Calculated properties

MoNbP₃Ta (#156), Te-for-P substitution (TeP) (next to 3 Nb and 3 Ta), 1 in 12 by MS1 → density of states within about 0.4 eV of the Fermi level 0.370 states/eV per atom
Ge₄Ni₅Pd₃ (#6) by HSE06 → density of states within about 0.4 eV of the Fermi level 0.340 states/eV per atom
AgAu₃Ga₄Y₂ (#115), neutral Au vacancy (VAu) (5-fold site), 30-atom cell by HSE06 → density of states within about 0.4 eV of the Fermi level 0.406 states/eV per atom
Au₃Zn₈ (#12) by r2SCAN+SOC → density of states within about 0.4 eV of the Fermi level 0.203 states/eV per atom
CSV₂ (#166), I-for-S substitution (I_S), 1 in 7 by WC+SOC → density of states within about 0.4 eV of the Fermi level 0.700 states/eV per atom
Ca₂Ir₃Si (#166) by HSE03+SOC → density of states within about 0.4 eV of the Fermi level 0.542 states/eV per atom
FePd₂RuSc₄ (#123) by SCAN → density of states within about 0.4 eV of the Fermi level 0.317 states/eV per atom
AgAlAu₁₄ (#123), neutral Ag-on-Au antisite defect (AgAu) (site 4 of 5), 32-atom cell by TM → density of states within about 0.4 eV of the Fermi level 0.300 states/eV per atom
ordered Ba₀.₅Sr₀.₅Al₂ (#216), Ca-for-Sr substitution (CaSr), 1 in 4 by HSE06 → density of states within about 0.4 eV of the Fermi level 0.437 states/eV per atom
Hf4IrZn3 (Pmmm), neutral Ir-on-Hf antisite (next to 8 Zn), 32-atom cell by r2SCAN → density of states within about 0.4 eV of the Fermi level 0.596 states/eV per atom
1T-tantalum disulphide by r2SCAN → density of states within about 0.4 eV of the Fermi level 0.462 states/eV per atom
IrNi₂ (#139) by HSE06 → density of states within about 0.4 eV of the Fermi level 0.893 states/eV per atom, shear modulus (Hill average) 109.7 GPa, Young's modulus (Hill average) 289.1 GPa, elastic constant C11 376.4 GPa, elastic constant C12 217.8 GPa, elastic constant C13 234.6 GPa
PtSe₈Sn₂Ti (#10) by r2SCAN+SOC → density of states within about 0.4 eV of the Fermi level 0.234 states/eV per atom
CuHf₄Zn₃ (#123), neutral Zn vacancy (VZn) (site 2 of 2), 32-atom cell by PBEsol → density of states within about 0.4 eV of the Fermi level 0.801 states/eV per atom
rock-salt ScS (Fm-3m), Zn substituting for Sc, 12.5% Zn by vdW-DF2 → density of states within about 0.4 eV of the Fermi level 0.697 states/eV per atom
CaHg2 (P6/mmm), neutral Ca vacancy, 36-atom cell by PBEsol → density of states within about 0.4 eV of the Fermi level 0.496 states/eV per atom
AuLa₅Rh₂ (#69) by PBEsol → density of states within about 0.4 eV of the Fermi level 1.087 states/eV per atom
Ag₂GeHgS₂Te₂ (#42), Br-for-Te substitution (BrTe), 1 in 8 by HSEsol → density of states within about 0.4 eV of the Fermi level 0.141 states/eV per atom
WC-type MoN (P-6m2), Sc substituting for Mo, 12.5% Sc by r2SCAN+SOC → density of states within about 0.4 eV of the Fermi level 0.435 states/eV per atom
filled skutterudite BaOs₄Sb₁₂ by r2SCAN → density of states within about 0.4 eV of the Fermi level 0.724 states/eV per atom
Mo₃NS₅Se₆Ta₃, 2D slab, middle pair by LDA (remark: doubtful: the cells may differ in a second way, such as a distortion that only some of them made, so their differences needn't come from the stated change) → density of states within about 0.4 eV of the Fermi level 0.467 states/eV per atom
TlCdSb (Pnma), neutral Cd-on-Tl antisite, 24-atom cell by HSE06 → density of states within about 0.4 eV of the Fermi level 0.149 states/eV per atom
ZrIrAs (Imm2), neutral As interstitial, 24-atom cell by PBEsol → density of states within about 0.4 eV of the Fermi level 0.407 states/eV per atom
CGe₆ (#160), neutral Ge vacancy (VGe) (site 8 of 12), 42-atom cell by AM05 → density of states within about 0.4 eV of the Fermi level 0.182 states/eV per atom
GdNi₂O₄ (#88), neutral O vacancy (VO), 28-atom cell by HSE06 (remark: doubtful: the cells may be in different spin or electronic states, so their differences needn't come from the stated change) → density of states within about 0.4 eV of the Fermi level 0.002 states/eV per atom
Al₃GaLa (#107), neutral Al vacancy (VAl) (5-fold site), 45-atom cell by OFR2 → density of states within about 0.4 eV of the Fermi level 0.452 states/eV per atom
AuBaGe (#194), neutral native Ge interstitial (Geᵢ), 24-atom cell by HISS → density of states within about 0.4 eV of the Fermi level 0.341 states/eV per atom
BaPd₂Sb₂ (#129), As-for-Sb substitution (AsSb) (4-fold site), 1 in 12 by r2SCAN → density of states within about 0.4 eV of the Fermi level 0.499 states/eV per atom
Ni6Cu5Al (Immm) by r2SCAN+SOC → density of states within about 0.4 eV of the Fermi level 1.010 states/eV per atom
Pd₄Rh (#166), neutral Pd vacancy (VPd) (next to 9 Pd and 3 Rh), 35-atom cell by PBEsol → density of states within about 0.4 eV of the Fermi level 1.636 states/eV per atom
C15 Ir₂Yb, neutral Yb vacancy (VYb), 24-atom cell by PBEsol (remark: doubtful: the average over energy may be far from the value at the Fermi level itself, and can even change the other way) → density of states within about 0.4 eV of the Fermi level 1.105 states/eV per atom
InSnSr₂ (#225), neutral In-on-Sn antisite defect (InSn), 32-atom cell by N12 → density of states within about 0.4 eV of the Fermi level 0.580 states/eV per atom